Simulation summary

crystal, space group, system, measured, theory, "calculated direct gap E_g,dir [eV]"
ordered Ga₀.₅Al₀.₅N, "Cm, monoclinic", -0.8% biaxial strain parallel to (001), -, HSE06@PBE, 4.348
ZrO2, P42/nmc, +0.75% shear strain between [100] and [001], "ZrO2 (tetragonal, P42/nmc): smallest direct gap 5.87 eV (film, nanostructure, 5 nm layers in Al2O3 nanolaminate, Al2O3 absorption subtracted, optical transmission and reflection)", DSH, 6.656
Mg₇S₅SeTe, "R3m, rhombohedral", -, -, HSE, 2.220
CuAu-ordered GaP₀.₅As₀.₅, -, "+2% biaxial strain parallel to (001), zero out-of-plane strain", "GaP0.5As0.5 (alloy, F-43m): smallest direct gap 2.04 eV (polycrystal, 1e+17 carriers per cm³, 300 K, electroreflectance)", HSE06@PBE, 1.540